Calculated properties

[r²SCAN] Cd₂Zn₃Se₅ [R3m], substitutional Bi impurity at the Cd site (site 2 of 2), 1 out of 6: a-axis length = 4.109 Å, c = 51.93 Å, average distance from the impurity site to the 4 nearest atoms = 2.861 Å, relative variation of the volume per atom = 1.250 %
[HSE06] FrCdI₃ [C2/m]: a-axis length = 14.43 Å, cell length b = 11.56 Å, c = 6.243 Å, D_calc = 4.571 g cm⁻³, mean nearest-neighbour (NN) spacing = 3.038 Å, angle β between the conventional lattice vectors a and c = 91.63 degrees
[r²SCAN] Ca₃Pt₃Cu [Cmcm]: a-axis length = 4.235 Å, cell length b = 10.22 Å, c = 13.78 Å
[PBEsol] phi-AgIn2 [I4/mcm], Na substituting for Ag, 25% Na: a-axis length = 6.927 Å, c = 5.696 Å, average distance from the impurity site to the 10 nearest atoms = 3.049 Å, relative variation of the volume per atom = 4.538 %
[r²SCAN] lanthanum orthophosphate (LaPO₄) [P6₂22], substitutional Ge impurity at the P site, 1 out of 6: a-axis length = 7.253 Å, c = 6.549 Å, average distance from the impurity site to the 4 nearest atoms = 1.743 Å, relative variation of the volume per atom = 1.720 %
[PBEsol] Ca₂LaAlN [Cmmm]: a-axis length = 6.851 Å, cell length b = 6.865 Å, c = 5.024 Å, D_calc = 3.655 g cm⁻³, mean nearest-neighbour (NN) spacing = 2.642 Å, mean separation ⟨d⟩ between aluminum and its 12 closest neighbors = 3.470 Å
[r²SCAN] ilmenite-type zinc tin trioxide, substitutional Ag impurity at the Sn site, 1 out of 8: a-axis length = 5.294 Å, c = 14.06 Å, average distance from the impurity site to the 6 nearest atoms = 2.113 Å, relative variation of the volume per atom = -0.240 %
[r²SCAN] Hf2NbMn3 [P4/mmm]: a-axis length = 3.124 Å, c = 9.564 Å, D_calc = 10.94 g cm⁻³, mean nearest-neighbour (NN) spacing = 2.702 Å, mean separation ⟨d⟩ between hafnium and its 14 closest neighbors = 2.932 Å
[r2SCAN+D3(BJ)] 2H-SnS2 [P-3m1]: a-axis length = 3.659 Å, c = 5.955 Å; vs measured: a = 3.64 Å (hP3)
[r²SCAN] Ni₅ZnAl₂ [Cmmm]: a-axis length = 6.675 Å, cell length b = 7.349 Å, c = 3.674 Å
[HSE06] wurtz-stannite Ag₂CdSiS₄, substitutional Te impurity at the S site (site 1 of 3), dopant: Te, 12.5%: a-axis length = 7.759 Å, cell length b = 7.218 Å, c = 6.715 Å, average nearest-neighbor distance at the doped site = 2.479 Å, relative variation of the volume per atom = 4.394 %
[PBEsol] CrAg3S4 [I-42m], Br substituting for S, 1 in 16: a-axis length = 5.612 Å, c = 10.74 Å, average nearest-neighbor distance at the doped site = 2.347 Å, relative variation of the volume per atom = 1.682 %